Calculated properties

1. BBa₂BrN₂ [R-3m]: DFT-r2SCAN D_calc 4.27 g/cc, signed distance to the hull of all other phases (positive above) -41 meV/atom, cohesive energy of the solid 5.12 eV per atom
2. F₈MoPd [Ima2]: r2SCAN+U D_calc 3.83 g/cc, signed distance to the hull of all other phases (positive above) 94 meV/atom
3. vimsite (B₂CaH₄O₆): r2SCAN+rVV10 D_calc 2.59 g/cc, signed distance to the hull of all other phases (positive above) -3 meV/atom, cohesive energy of the solid 5.29 eV per atom [experiment: density = 2.54 g/cm³ (vimsite)]
4. BaH₆Si [C2/c]: DFT-PBE D_calc 3.20 g/cc, signed distance to the hull of all other phases (positive above) -51 meV/atom, cohesive energy of the solid 2.75 eV per atom